- cubic lanthanum monoxide (Fm-3m, cubic), using the CeO cell parameters: DFT-PBEsol average electron speed at the Fermi level 7.898 10⁵ m/s
- Al2Cd (I4/mmm): rev-vdW-DF2 average electron speed at the Fermi level 13.70 10⁵ m/s
- Cu3Au-type Pt₃In: DFT-r2SCAN average electron speed at the Fermi level 4.101 10⁵ m/s, GH 71.37 GPa, modulus of elasticity (Hill average) 193.3 GPa, elastic stiffness constant C11 288.7 GPa, elastic stiffness constant C12 187.2 GPa, elastic stiffness constant C44 89.66 GPa
- SiSn (P63/mmc): DFT-PBE average electron speed at the Fermi level 10.48 10⁵ m/s, GH 21.51 GPa, modulus of elasticity (Hill average) 57.61 GPa, ν (Hill average) 0.339, longitudinal wave speed cL in a polycrystal 4.114 km s⁻¹, shear sound speed (polycrystalline) 2.029 km s⁻¹
- 1T-vanadium(IV) telluride (P-3m1, trigonal), using the PtTe₂ cell parameters: DFT-PBEsol (remark: doubtful) average electron speed at the Fermi level 2.664 10⁵ m/s
- L12 LaPd3 (Pm-3m), -1% biaxial strain in the (001) plane: DFT-PBE average electron speed at the Fermi level 7.292 10⁵ m/s, E_strain 2.078 meV atom⁻¹, average in-plane normal stress (+ tensile, − compressive) -1.762 GPa
- hexagonal intermetallic FeIr₂Ni (P-6m2, hexagonal): DFT-PBEsol average electron speed at the Fermi level 3.147 10⁵ m/s, spin polarization near EF 37.61 %, largest local spin magnetic moment μ_spin 1.931 μ_B
- rhombohedral ordered SbTe₀.₅Se₀.₅ (R-3m, rhombohedral): DFT-PBE (remark: doubtful) average electron speed at the Fermi level 10.42 10⁵ m/s
- cubic intermetallic MnRh (Pm-3m, cubic): DFT (LDA) (remark: doubtful) average electron speed at the Fermi level 4.023 10⁵ m/s
- trigonal Pb₂CGe (P3m1, trigonal): DFT-PBEsol (remark: doubtful) average electron speed at the Fermi level 4.199 10⁵ m/s
- tetragonal Co₂NBr (P-4m2, tetragonal), using the Co₂NCl cell parameters: DFT-r2SCAN average electron speed at the Fermi level 2.079 10⁵ m/s
- MnPd2Li (Fm-3m), on the lattice of MnPd2Sb: MS2 (remark: doubtful) average electron speed at the Fermi level 8.493 10⁵ m/s
- trigonal barium silicide, applied [11-20]–[0001] shear of +1.5%: DFT-PBE (remark: doubtful) average electron speed at the Fermi level 5.446 10⁵ m/s
- trigonal intermetallic Ag₂AuSn (P3m1, trigonal), +1% equibiaxial strain in (0001): DFT-PBEsol average electron speed at the Fermi level 10.54 10⁵ m/s, E_strain 0.900 meV atom⁻¹, average in-plane normal stress (+ tensile, − compressive) 0.839 GPa
- InBi (P4/nmm), +2.4% uniaxial strain along [001], other dimensions held: DFT-PBEsol (remark: doubtful) average electron speed at the Fermi level 6.690 10⁵ m/s
- cubic zirconium monosilicide (F-43m, cubic), at p = 12 GPa: PBE+SOC average electron speed at the Fermi level 2.414 10⁵ m/s
- TiTaRu2 (Fm-3m): DFT-r2SCAN average electron speed at the Fermi level 3.561 10⁵ m/s, GH 86.45 GPa, modulus of elasticity (Hill average) 232.6 GPa, elastic stiffness constant C11 351.0 GPa, elastic stiffness constant C12 200.4 GPa, elastic stiffness constant C44 94.85 GPa
- cubic intermetallic Ag₃Bi (Pm-3m, cubic): LAK (remark: doubtful) average electron speed at the Fermi level 10.14 10⁵ m/s
- cubic indium metal (Pm-3m, cubic): DFT-r2SCAN (remark: doubtful) average electron speed at the Fermi level 14.05 10⁵ m/s
- hexagonal intermetallic AlSn (P-6m2, hexagonal), -4.5% [0001] uniaxial strain: DFT-r2SCAN (remark: doubtful) average electron speed at the Fermi level 13.11 10⁵ m/s, E_strain 21.99 meV atom⁻¹
- cubic bismuth antimonide (Pm-3m, cubic): DFT-PBE average electron speed at the Fermi level 12.67 10⁵ m/s
- B2 IrAl (Pm-3m): DFT (LDA) average electron speed at the Fermi level 4.241 10⁵ m/s
- cubic intermetallic LaIn₃ (Pm-3m, cubic): DFT-PBE (remark: doubtful) average electron speed at the Fermi level 5.912 10⁵ m/s
- hexagonal intermetallic Ir₂NiCu (P-6m2, hexagonal): DFT-PBE average electron speed at the Fermi level 2.255 10⁵ m/s, spin polarization near EF -15.11 %, direction-averaged Drude plasma frequency 5.136 eV, basal-plane Drude plasma energy ħω_p 5.881 eV, Drude plasma energy ħω_p along the c axis 3.155 eV, ρ × λ (directional average) 7.333 10⁻¹⁶ Ω m²
- trigonal TiMoN₂ (titanium molybdenum nitride) (P-3m1, trigonal), using the ZrMoN₂ cell parameters: DFT-PBEsol average electron speed at the Fermi level 3.407 10⁵ m/s
- tetragonal Ge₂C (I4/mmm, tetragonal): optB88-vdW average electron speed at the Fermi level 8.336 10⁵ m/s
- WAl2 (Fm-3m), on the lattice of TaAl2: RPBE average electron speed at the Fermi level 3.465 10⁵ m/s
- monoclinic intermetallic Pt₂AuAg (P2/m, monoclinic), applied [010]–[001] shear of +5.4%: DFT-PBEsol (remark: doubtful) average electron speed at the Fermi level 6.234 10⁵ m/s
- TcO3 (Pm-3m): r2SCAN+SOC average electron speed at the Fermi level 7.769 10⁵ m/s, GH 126.1 GPa, modulus of elasticity (Hill average) 321.1 GPa, elastic stiffness constant C11 586.4 GPa, elastic stiffness constant C12 60.77 GPa, elastic stiffness constant C44 73.32 GPa
- tetragonal intermetallic PtHg₂ (P4/mmm, tetragonal), -1.5% [110] uniaxial strain: vdW-DF2 (remark: doubtful) average electron speed at the Fermi level 9.872 10⁵ m/s
- rhombohedral PtCoOSe (R3m, rhombohedral), +0.75% [1-100] uniaxial strain: optB88-vdW average electron speed at the Fermi level 3.223 10⁵ m/s, E_strain 0.216 meV atom⁻¹, applied uniaxial stress (σ > 0 for tension) 0.828 GPa
- cubic rhenium(VI) oxide (Pm-3m, cubic), (110)-plane biaxial strain: +1.5%, cell clamped out of plane: TPSS average electron speed at the Fermi level 8.214 10⁵ m/s, E_strain 9.907 meV atom⁻¹, average in-plane normal stress (+ tensile, − compressive) 8.034 GPa